Simulation summary

Task: estimate the r2SCAN meta-GGA result for NaBaAgH4 (P3m1).
Answer: Ba 5p orbital occupancy per atom 6.0, occupied Ba 5p band center relative to the valence band maximum -12.74 eV, Ag 4d orbital occupancy per atom 9.8, occupied Ag 4d band center relative to the valence band maximum -3.69 eV, H 1s orbital occupancy per atom 1.5 and occupied H 1s band center relative to the valence band maximum -2.56 eV

Q: What does r²SCAN+U give for NiMn4O8 (C2/m)?
A: The magnetization is 0.33 T and the P(EF) is 100 %.